Simulation summary

Formula	Symmetry	System	Theory	Remark	Workfunction [eV]
hexagonal AuSiY	P-6m2	(11-20) surface, 6.4 Å thick layer	DFT (r2SCAN)	-	4.17
Ti5Ir6Zn	Immm	(001) surface, 6.2 Å film	r2SCAN+D3(BJ)-ATM	-	4.76
orthorhombic Al$_{5}$Pd$_{6}$	Immm	(001) surface, 6.4 Å thick layer	v2-sregTM	-	4.79
monoclinic HfS$_{6}$TaZr	Cm	2D form, 1 ML	HSE06+D3(BJ)	doubtful	5.24
tetragonal CoFe$_{3}$MnNi	P4mm	(110) surface, 6.9 Å thick layer	DFT (r2SCAN)	doubtful	4.59
orthorhombic Al$_{2}$Ca$_{3}$Si$_{2}$	Immm	(100) surface, 10.2 Å thick layer	DFT (LDA)	-	3.96
monoclinic GePtZr$_{2}$	P2$_{1}$/m	(010) surface, 3.9 Å thick layer	HISS+SOC	-	3.85
tetragonal Ge$_{2}$Nb$_{2}$Ta	P4/mbm	(100) surface, 6.8 Å thick layer	HSEsol	-	4.30